HfSn2S2Se4 (Cm) | r2SCAN+D3(BJ) | electron effective mass: 0.98 electron masses
MgSc2GeO6 (P21/c), (010) surface, 5.3 Å film | r²SCAN | mean distance to the nearest neighbour: 1.886 Å | distance between the film's outermost nuclei: 4.893 Å | shortest distance between two atoms: 1.772 Å
wurtzite AlP, (10-10)-oriented surface, film thickness 6.7 Å | PET-MAD-S 1.6 (machine-learned potential) | surface energy: 0.87 J/m²
FeTaSe4 (No. 8), two-dimensional crystal, 1L | r2SCAN+rVV10 | work function: 5.02 eV
Cr2VAs2I2 (C2/m), (001) surface, 18.4 Å film | SevenNet-l3i5 (machine-learned potential) | surface energy: 0.13 J/m²
Ga3Al4PAs6 (No. 8) | PBEsol | lattice constant a: 6.911 Å | lattice constant b: 3.990 Å | lattice constant c: 22.91 Å
Sc2TaNbO8 (Cm) | PBE (remark: doubtful) | electron effective mass: 1.99 electron masses
Cu6Zn (No. 12), (100)-oriented surface, film thickness 10.3 Å | PBEsol+D3(BJ) | work function: 4.28 eV
Si7C (No. 215), lithium on the silicon site (Li(Si)) (next to 1 C), 1 out of 28 | r²SCAN | lattice constant a: 5.161 Å | mean distance from the doped site to its nearest neighbour: 2.025 Å | change in volume per atom: -0.602 %
LiNbO3 (No. 15), (001)-oriented surface, film thickness 4.9 Å | r2SCAN+D3(BJ)-ATM | ionization energy: 6.56 eV
GaAlO3 (No. 161), neutral aluminum on the gallium site (Al(Ga)), 40-atom supercell, referenced to the pure elements | r2SCAN+rVV10 (remark: doubtful: it includes the strain energy of another functional's geometry) | formation energy: -3.04 eV
CdHg4Te5 (I-4m2), (100) surface, 4.7 Å film | PBE | electron affinity: 3.85 eV